hexagonal U2Mo, (11-22) surface; DFT (LDA); surface energy per unit area: 2.58 J/m^2
cubic SiC (silicon carbide) (Pm-3n, no. 223), (111) surface; DFT-r2SCAN; surface energy per unit area: 1.63 J/m^2 [observed: SiC (hexagonal, P63mc): mean surface energy = 3 J/m²]
BaMgMo3O8 (P63mc); r2SCAN+U; magnetic moment per atom: 0.00 μB/atom
cubic Sc3HfAs4 (Pm-3m, no. 221); DFT-r2SCAN; magnetic moment per atom: 0.00 μB/atom
C15 YFe2 (Fd-3m); DFT-r2SCAN; ρ: 6.68 g cm⁻³; energy relative to the most stable decomposition products: 56 meV/atom; E_coh per atom: 4.44 eV atom⁻¹; DOS at E_F: 1.14 per eV per atom
half-Heusler TaPtGa, temperature: 300; DFT-r2SCAN; c-axis lattice thermal conductivity at 300 K from the Boltzmann transport equation with r2SCAN: 30.41 W/m·K
trigonal K2C6(CN) (P3m1, no. 156); DFT-r2SCAN; cell volume per atom: 15.2 A^3/atom
CuAu-ordered GaAlN2 (P-4m2), temperature: 300; DFT-r2SCAN; c-axis lattice thermal conductivity at 300 K from the Boltzmann transport equation with r2SCAN: 118.61 W/m·K; κ_L(isotopically pure)/κ_L(natural) − 1 (r2SCAN, 300 K): 6.6 %
Hf3GeO8 (I-42m); DD-r2SCANH with spin-orbit coupling; difference between the lowest direct and fundamental band gaps (E_dir − E_g) in DD-r2SCANH: 0.15 eV
rhombohedral Ba2Y9P8 (R-3m, no. 166); r2SCAN+rVV10 (remark: the magnetic order is undecided); magnetic moment per atom: 0.03 μB/atom
AcC2 (I4/mmm); DFT-r2SCAN; shear modulus: 38 GPa; Young's modulus: 100 GPa
orthorhombic Zr5N4 (Cmmm, no. 65); isotropic Eliashberg theory in r2SCAN; superconducting T_c within the isotropic approximation to Eliashberg theory: 14.1 K
orthorhombic ZnBe2Te3 (Cmc21, no. 36); r2SCAN, Reuss's bound at 300 K; Reuss bulk modulus K_R at 300 K (r2SCAN): 53.5 GPa
tetragonal Hf2As3 (P4/nmm, no. 129); r2SCAN+rVV10; ρ: 9.90 g cm⁻³; energy relative to the most stable decomposition products: 44 meV/atom; E_coh per atom: 5.46 eV atom⁻¹; DOS at E_F: 0.23 per eV per atom
irarsite (IrAsS) (P213), (111) surface; r2SCAN+rVV10 (remark: may be polar); surface energy per unit area: 2.26 J/m^2
triclinic Bi2CuI7 (P1, no. 1), (1-11) surface; r2SCAN+rVV10; surface energy per unit area: 0.22 J/m^2